DFT results

## Bi2TeS2 [R3m], holes
HSE06 + spin-orbit coupling results
Seebeck coefficient at 300 K (doping 1e+18 per cm³): 412 μV/K
Seebeck coefficient at 300 K (doping 1e+19 per cm³): 242 μV/K
Seebeck coefficient at 300 K (doping 1e+20 per cm³): 141 μV/K
Seebeck coefficient at 300 K (doping 1e+21 per cm³): 51 μV/K

## SrCl2·6H2O [P321], electrons
HSE06 + spin-orbit coupling results
Seebeck coefficient at 300 K (doping 1e+18 per cm³): -394 μV/K
Seebeck coefficient at 300 K (doping 1e+19 per cm³): -204 μV/K
Seebeck coefficient at 300 K (doping 1e+20 per cm³): -64 μV/K

## CdCu2GeTe2S2 [Fmm2], free holes
r2SCAN + spin-orbit coupling results
remark: The undoped crystal's own electrons and holes change the coefficient by 10 μV/K or more up to 10¹⁸ per cm³ at 300 K, up to 10¹⁹ at 600 K and up to 10²⁰ at 900 K, and the second set's often at heavier doping and lower temperature too. Those values, of which some even have their sign reversed, hang on the gap, and on giving electrons and holes the same relaxation time. r2SCAN usually makes a gap too narrow. HSE06 gives these bands a gap of 0.72 eV
Seebeck coefficient at 300 K (doping 1e+18 per cm³): 409 μV/K
Seebeck coefficient at 300 K (doping 1e+19 per cm³): 270 μV/K
Seebeck coefficient at 300 K (doping 1e+20 per cm³): 144 μV/K
Seebeck coefficient at 300 K (doping 1e+21 per cm³): 70 μV/K

## Ca3SrGe2 [Pmc21], conduction electrons
r2SCAN + spin-orbit coupling results
remark: The undoped crystal's own electrons and holes change the coefficient by 10 μV/K or more up to 10¹⁸ per cm³ at 900 K, and the second set's often at heavier doping and lower temperature too. Those values hang on the gap, and on giving electrons and holes the same relaxation time. r2SCAN usually makes a gap too narrow. HSE06 gives these bands a gap of 0.81 eV
Seebeck coefficient at 300 K (doping 1e+18 per cm³): -364 μV/K
Seebeck coefficient at 300 K (doping 1e+19 per cm³): -178 μV/K
Seebeck coefficient at 300 K (doping 1e+20 per cm³): -60 μV/K
Seebeck coefficient at 300 K (doping 1e+21 per cm³): -43 μV/K